r2SCAN meta-GGA predicts that N-vacancy-assisted migration of N-site Cd in tetragonal TiAlN₂ (I4₁/amd) (an ordered alloy) (remark: this method missed its lab check) has an activation energy of diffusion at a fixed vacancy concentration of 2.28 eV. r2SCAN meta-GGA predicts that vacancy-assisted Ag migration in hexagonal hafnium diboride (P6/mmm) (on Hf's site, paired with a vacancy of Hf) (remark: this method missed its lab check; may not be converged with the cell's size) has an activation energy of diffusion at a fixed vacancy concentration of 5.13 eV. r2SCAN meta-GGA predicts that vacancy-assisted vanadium migration in cubic purple gold (Fm-3m) (on Al's site, paired with a vacancy of Al) (remark: this method missed its lab check) has an activation energy of diffusion at a fixed vacancy concentration of 0.83 eV. PBEsol on r2SCAN geometries predicts that Nb migration by the vacancy mechanism in Ru2Al3 (I4/mmm) (on Al's site, paired with a vacancy of Al) (remark: the same calculation in r2SCAN missed its lab check; a lower, disordered structure isn't counted; an upper bound) has an activation energy of diffusion at a fixed vacancy concentration of 1.11 eV. RPBE on r2SCAN geometries predicts that vacancy-assisted Os migration in cubic tantalum monocarbide (Fm-3m) (on C's site, paired with a vacancy of C) (remark: the same calculation in r2SCAN missed its lab check) has an activation energy of diffusion at a fixed vacancy concentration of 2.30 eV. optB86b-vdW on r2SCAN geometries predicts that Rh migration by the vacancy mechanism in NiSi2 (Fm-3m) (on Si's site, paired with a vacancy of Si) (remark: the same calculation in r2SCAN missed its lab check; a lower, disordered structure isn't counted; may not be converged with the cell's size; an upper bound) has an activation energy of diffusion at a fixed vacancy concentration of 1.72 eV. PBEsol on r2SCAN geometries gives vacancy-assisted Au migration in hexagonal tungsten carbide (P-6m2) (on W's site, paired with a vacancy of W) (remark: the same calculation in r2SCAN missed its lab check) an activation energy of diffusion at a fixed vacancy concentration of 3.04 eV. RPBE on r2SCAN geometries predicts that Mn migration by the vacancy mechanism in IrAl (Pm-3m) (on Al's site, paired with a vacancy of Al) (remark: the same calculation in r2SCAN missed its lab check) has an activation energy of diffusion at a fixed vacancy concentration of 2.81 eV. RPBE on r2SCAN geometries predicts that vacancy-assisted Al migration in orthorhombic titanium disilicide (Cmcm) (on Si's site, paired with a vacancy of Si, axes a < c < b) (remark: the same calculation in r2SCAN missed its lab check) has an activation energy of diffusion at a fixed vacancy concentration of 0.76 eV. PBEsol on r2SCAN geometries gives vacancy-assisted Os migration in hexagonal molybdenum phosphide (P-6m2) (on Mo's site, paired with a vacancy of Mo) (remark: the same calculation in r2SCAN missed its lab check; a structure wasn't relaxed in its final electronic state) an activation energy of diffusion at a fixed vacancy concentration of 3.91 eV. PBEsol on r2SCAN geometries predicts that vacancy-assisted Sb migration in hexagonal niobium mononitride (P-6m2) (on N's site, paired with a vacancy of N) (remark: the same calculation in r2SCAN missed its lab check; a structure wasn't relaxed in its final electronic state) has an activation energy of diffusion at a fixed vacancy concentration of 3.51 eV. RPBE on r2SCAN geometries gives vacancy-assisted Zn migration in tetragonal Nb₄N₃ (I4/mmm) (on Nb's site, paired with a vacancy of Nb) (remark: the same calculation in r2SCAN missed its lab check) an activation energy of diffusion at a fixed vacancy concentration of 3.14 eV. r2SCAN meta-GGA predicts that Y migration by the vacancy mechanism in IrO2 (P42/mnm) (on Ir's site, paired with a vacancy of Ir) (remark: this method missed its lab check; a structure wasn't relaxed in its final electronic state) has an activation energy of diffusion at a fixed vacancy concentration of 4.27 eV. RPBE on r2SCAN geometries predicts that Zr migration by the vacancy mechanism in Ti2AlC (P63/mmc) (on Al's site, paired with a vacancy of Al) (remark: the same calculation in r2SCAN missed its lab check; an upper bound) has an activation energy of diffusion at a fixed vacancy concentration of 0.84 eV. PBEsol on r2SCAN geometries predicts that Zn migration by the vacancy mechanism in RuSi (Pm-3m) (on Si's site, paired with a vacancy of Si) (remark: the same calculation in r2SCAN missed its lab check; may not be converged with the cell's size) has an activation energy of diffusion at a fixed vacancy concentration of 2.21 eV. optB86b-vdW on r2SCAN geometries predicts that vacancy-assisted Ge migration in hexagonal Ta₂AlC (P6₃/mmc) (on Al's site, paired with a vacancy of Al) (remark: the same calculation in r2SCAN missed its lab check) has an activation energy of diffusion at a fixed vacancy concentration of 0.49 eV. optB86b-vdW on r2SCAN geometries gives vacancy-assisted Pt migration in cubic rhodium aluminide (Pm-3m) (on Rh's site, paired with a vacancy of Rh) (remark: the same calculation in r2SCAN missed its lab check; an upper bound) an activation energy of diffusion at a fixed vacancy concentration of 3.17 eV. RPBE on r2SCAN geometries predicts that vacancy-assisted Ga migration in cubic OsAl (Pm-3m) (on Os's site, paired with a vacancy of Os) (remark: the same calculation in r2SCAN missed its lab check; an upper bound) has an activation energy of diffusion at a fixed vacancy concentration of 2.65 eV. optB86b-vdW on r2SCAN geometries gives vacancy-assisted K migration in hexagonal titanium silicocarbide (P6₃/mmc) (on Si's site, paired with a vacancy of Si) (remark: the same calculation in r2SCAN missed its lab check) an activation energy of diffusion at a fixed vacancy concentration of 0.95 eV. RPBE on r2SCAN geometries predicts that vacancy-assisted Sc migration in orthorhombic molybdenum mononitride (Pnma) (on Mo's site, paired with a vacancy of Mo, axes b < c < a) (remark: the same calculation in r2SCAN missed its lab check; the perfect host can distort, which makes this less sure; a structure wasn't relaxed in its final electronic state) has an activation energy of diffusion at a fixed vacancy concentration of 2.42 eV. optB86b-vdW on r2SCAN geometries gives vacancy-assisted Ti migration in hexagonal tantalum mononitride (P-62m) (on Ta's site, paired with a vacancy of Ta) (remark: the same calculation in r2SCAN missed its lab check; may not be converged with the cell's size) an activation energy of diffusion at a fixed vacancy concentration of 3.99 eV. RPBE on r2SCAN geometries gives vacancy-assisted Os migration in cubic ruthenium aluminide (Pm-3m) (on Ru's site, paired with a vacancy of Ru) (remark: the same calculation in r2SCAN missed its lab check) an activation energy of diffusion at a fixed vacancy concentration of 2.39 eV. PBEsol on r2SCAN geometries predicts that vacancy-assisted Ir migration in trigonal ditantalum nitride (P-31m) (on Ta's site, paired with a vacancy of Ta) (remark: the same calculation in r2SCAN missed its lab check) has an activation energy of diffusion at a fixed vacancy concentration of 2.78 eV. PBEsol on r2SCAN geometries predicts that vacancy-assisted Cd migration in cubic hafnium monocarbide (Fm-3m) (on C's site, paired with a vacancy of C) (remark: the same calculation in r2SCAN missed its lab check) has an activation energy of diffusion at a fixed vacancy concentration of 3.55 eV.